{"formula": "Ag3GeS4", "sg": "I-42m", "xc": "r²SCAN", "elastic modulus c11 [GPa]": 72.0, "elastic modulus c12 [GPa]": 60.4, "elastic modulus c13 [GPa]": 55.7, "elastic modulus c33 [GPa]": 76.0, "elastic modulus c44 [GPa]": 18.5, "elastic modulus c66 [GPa]": 23.1}
{"formula": "Rb2Cu(SO4)2·6H2O", "sg": "#14", "xc": "r²SCAN", "elastic modulus c46 [GPa]": -0.5}
{"formula": "Zr3PdPt2Zn2Al", "sg": "#38", "xc": "r²SCAN", "elastic modulus c11 [GPa]": 176, "elastic modulus c12 [GPa]": 132, "elastic modulus c13 [GPa]": 135, "elastic modulus c22 [GPa]": 238, "elastic modulus c23 [GPa]": 112, "elastic modulus c33 [GPa]": 231}
{"formula": "ScPSe3S", "sg": "#2", "xc": "r2SCAN+rVV10", "elastic modulus c45 [GPa]": 0.7, "elastic modulus c46 [GPa]": -1.4, "elastic modulus c56 [GPa]": 2.3}
{"formula": "Cr3Ti4(PO4)6", "sg": "P-1", "xc": "r2SCAN+U", "elastic modulus c45 [GPa]": -4.5, "elastic modulus c46 [GPa]": -5.6, "elastic modulus c56 [GPa]": 3.2}
{"formula": "Th2Zn17-type Sm2Zn17", "xc": "r²SCAN", "elastic modulus c11 [GPa]": 180, "elastic modulus c12 [GPa]": 57.4, "elastic modulus c13 [GPa]": 44.6, "elastic modulus c33 [GPa]": 192, "elastic modulus c44 [GPa]": 62.0, "elastic modulus c14 [GPa]": -2.5}
{"formula": "Ca4CuAg3", "sg": "#25", "xc": "r²SCAN", "elastic modulus c11 [GPa]": 46.4, "elastic modulus c12 [GPa]": 32.7, "elastic modulus c13 [GPa]": 28.8, "elastic modulus c22 [GPa]": 61.6, "elastic modulus c23 [GPa]": 33.5, "elastic modulus c33 [GPa]": 56.5}
{"formula": "MgSnF4", "sg": "#36", "xc": "r²SCAN", "elastic modulus c11 [GPa]": 110, "elastic modulus c12 [GPa]": 21.6, "elastic modulus c13 [GPa]": 26.6, "elastic modulus c22 [GPa]": 93.0, "elastic modulus c23 [GPa]": 23.4, "elastic modulus c33 [GPa]": 59.2}
{"formula": "BaPd2In3", "sg": "#63", "xc": "r²SCAN", "elastic modulus c11 [GPa]": 72.4, "elastic modulus c12 [GPa]": 60.2, "elastic modulus c13 [GPa]": 44.3, "elastic modulus c22 [GPa]": 113, "elastic modulus c23 [GPa]": 56.6, "elastic modulus c33 [GPa]": 111}
{"formula": "Bi3InTa4O16", "sg": "#1", "xc": "r²SCAN", "elastic modulus c45 [GPa]": 2.2, "elastic modulus c46 [GPa]": -1.8, "elastic modulus c56 [GPa]": -1.3}
{"formula": "ZnC4N2H4I2", "sg": "P21/m", "xc": "r2SCAN+rVV10", "elastic modulus c44 [GPa]": 1.4, "elastic modulus c55 [GPa]": 8.8, "elastic modulus c66 [GPa]": 14.1, "elastic modulus c15 [GPa]": 1.1, "elastic modulus c25 [GPa]": -2.3, "elastic modulus c35 [GPa]": 0.0}
{"formula": "C26H22N4O10Zn2", "sg": "#2", "xc": "r2SCAN+rVV10", "elastic modulus c45 [GPa]": 9.5, "elastic modulus c46 [GPa]": 1.5, "elastic modulus c56 [GPa]": -0.1}
{"formula": "hexagonal Laves phase SmOs2", "xc": "r²SCAN", "elastic modulus c11 [GPa]": 283, "elastic modulus c12 [GPa]": 220, "elastic modulus c13 [GPa]": 165, "elastic modulus c33 [GPa]": 283, "elastic modulus c44 [GPa]": 46.9}
{"formula": "SrCa2S3", "sg": "#71", "xc": "r²SCAN", "elastic modulus c11 [GPa]": 109, "elastic modulus c12 [GPa]": 22.1, "elastic modulus c13 [GPa]": 42.9, "elastic modulus c22 [GPa]": 128, "elastic modulus c23 [GPa]": 22.2, "elastic modulus c33 [GPa]": 109}
{"formula": "MnZrV2O6", "sg": "#1", "xc": "r2SCAN+U", "elastic modulus c11 [GPa]": 303, "elastic modulus c12 [GPa]": 166, "elastic modulus c13 [GPa]": 126, "elastic modulus c22 [GPa]": 305, "elastic modulus c23 [GPa]": 129, "elastic modulus c33 [GPa]": 241}
{"formula": "Mn6O11F", "sg": "#38", "xc": "r2SCAN+U", "elastic modulus c11 [GPa]": 424, "elastic modulus c12 [GPa]": 152, "elastic modulus c13 [GPa]": 146, "elastic modulus c22 [GPa]": 476, "elastic modulus c23 [GPa]": 44.2, "elastic modulus c33 [GPa]": 424}
{"formula": "BaAuSn", "sg": "#187", "xc": "r²SCAN", "elastic modulus c11 [GPa]": 90.8, "elastic modulus c12 [GPa]": 42.2, "elastic modulus c13 [GPa]": 36.8, "elastic modulus c33 [GPa]": 33.7, "elastic modulus c44 [GPa]": 21.5}
{"formula": "EuCuAs", "sg": "P63/mmc", "xc": "r²SCAN", "elastic modulus c11 [GPa]": 159, "elastic modulus c12 [GPa]": 40.6, "elastic modulus c13 [GPa]": 38.1, "elastic modulus c33 [GPa]": 94.1, "elastic modulus c44 [GPa]": 43.7}
{"formula": "Eu2SnS4", "sg": "Pbam", "xc": "r2SCAN+rVV10", "elastic modulus c11 [GPa]": 121, "elastic modulus c12 [GPa]": 43.2, "elastic modulus c13 [GPa]": 41.5, "elastic modulus c22 [GPa]": 91.7, "elastic modulus c23 [GPa]": 45.7, "elastic modulus c33 [GPa]": 101}
{"formula": "Na2Cu(SO4)2·2H2O", "sg": "#14", "xc": "r²SCAN", "elastic modulus c46 [GPa]": 2.2}
{"formula": "ordered Ba0.5Sr0.5S", "sg": "#194", "xc": "r2SCAN+rVV10", "elastic modulus c11 [GPa]": 80.1, "elastic modulus c12 [GPa]": 32.8, "elastic modulus c13 [GPa]": 31.0, "elastic modulus c33 [GPa]": 95.6, "elastic modulus c44 [GPa]": 33.9}
{"formula": "dicalcium ruthenate (Ca2RuO4)", "sg": "#61", "xc": "r²SCAN", "elastic modulus c44 [GPa]": 58.4, "elastic modulus c55 [GPa]": 67.8, "elastic modulus c66 [GPa]": 79.6}
{"formula": "VAl2", "sg": "I41/amd", "xc": "r²SCAN", "elastic modulus c11 [GPa]": 231, "elastic modulus c12 [GPa]": 93.8, "elastic modulus c13 [GPa]": 85.4, "elastic modulus c33 [GPa]": 226, "elastic modulus c44 [GPa]": 98.5, "elastic modulus c66 [GPa]": 122}
{"formula": "CuNiCo4Se8", "sg": "#216", "xc": "r²SCAN", "elastic modulus c11 [GPa]": 162, "elastic modulus c12 [GPa]": 77.0, "elastic modulus c44 [GPa]": 37.9}